Computed values

- W2O3Se5 [Cc]: r2SCAN+rVV10 volumetric mass density 5.50 g/cm³, decomposition energy ΔE$_d$ (compound minus competing phases) 330 meV/atom, cohesive energy (E$_{coh}$) 4.67 eV per atom
- barium cerium nitride BaCeN$_2$ [P6$_3$/mmc]: r2SCAN+rVV10 volumetric mass density 6.95 g/cm³, decomposition energy ΔE$_d$ (compound minus competing phases) -117 meV/atom, cohesive energy (E$_{coh}$) 5.39 eV per atom
- intermetallic Ba$_2$Pt [R$\bar{3}$m]: PBE volumetric mass density 5.68 g/cm³, decomposition energy ΔE$_d$ (compound minus competing phases) -52 meV/atom, cohesive energy (E$_{coh}$) 3.77 eV per atom, electronic density of states at the Fermi level N(E$_F$) 0.47 per eV per atom
- PbZr$_3$Si$_4$O$_{16}$ [C222]: r2SCAN+rVV10 volumetric mass density 5.32 g/cm³, decomposition energy ΔE$_d$ (compound minus competing phases) 24 meV/atom, cohesive energy (E$_{coh}$) 6.67 eV per atom
- RbAcMo2O8 [I-4m2]: r2SCAN volumetric mass density 4.77 g/cm³, decomposition energy ΔE$_d$ (compound minus competing phases) 53 meV/atom, cohesive energy (E$_{coh}$) 5.77 eV per atom
- TaVO5 [C2/c]: r2SCAN+rVV10 volumetric mass density 5.39 g/cm³, decomposition energy ΔE$_d$ (compound minus competing phases) 16 meV/atom, cohesive energy (E$_{coh}$) 6.75 eV per atom
- CuBe$_2$O$_2$F [P6$_3$/mmc]: r2SCAN volumetric mass density 4.37 g/cm³, decomposition energy ΔE$_d$ (compound minus competing phases) 24 meV/atom, cohesive energy (E$_{coh}$) 5.48 eV per atom
- SrCu$_2$GeS$_4$ [I222]: r2SCAN volumetric mass density 4.10 g/cm³; vs experimental value: SrCu2GeS4 (trigonal): density 4 g/cm³ (directly measured, not X-ray)
- intermetallic Ti$_5$Ga$_3$ [P6$_3$/mcm]: r2SCAN volumetric mass density 5.66 g/cm³, decomposition energy ΔE$_d$ (compound minus competing phases) 26 meV/atom, cohesive energy (E$_{coh}$) 4.47 eV per atom, electronic density of states at the Fermi level N(E$_F$) 0.47 per eV per atom
- TlYTe2 [R-3m]: r2SCAN+rVV10 volumetric mass density 6.65 g/cm³, decomposition energy ΔE$_d$ (compound minus competing phases) -54 meV/atom, cohesive energy (E$_{coh}$) 4.15 eV per atom; vs experimental value: density 6.49 g/cm³ (α-NaFeO2 type, X-ray density)
- intermetallic Ba$_2$Sc$_4$Cu$_{11}$ [P$\bar{3}$m1]: r2SCAN volumetric mass density 5.24 g/cm³, decomposition energy ΔE$_d$ (compound minus competing phases) 73 meV/atom, cohesive energy (E$_{coh}$) 3.84 eV per atom, electronic density of states at the Fermi level N(E$_F$) 0.67 per eV per atom
- rock-salt yttrium monotelluride: r2SCAN volumetric mass density 6.14 g/cm³, decomposition energy ΔE$_d$ (compound minus competing phases) 36 meV/atom, cohesive energy (E$_{coh}$) 4.71 eV per atom, electronic density of states at the Fermi level N(E$_F$) 0.57 per eV per atom